r2SCAN meta-GGA predicts that LuScFe8B2 in P6/mmm has a cell volume per atom of 13 A^3/atom.